K$_2$PdNiH$_6$ (potassium palladium nickel hydride) (space group P$\bar{3}$m1, trigonal), Fe-on-Ni substitution, site fraction 1/6 by SevenNet-l3i5 (machine-learned potential) -> substitution energy E$_{sub}$ 0.10 eV
Ni$_3$In$_2$Bi intermetallic (space group P$\bar{6}$m2, hexagonal), neutral Ni-on-Bi antisite, 36-atom supercell, referenced to the pure elements by N12 (remark: doubtful: it includes the strain energy of another functional's geometry) -> formation energy E$_f$ 1.07 eV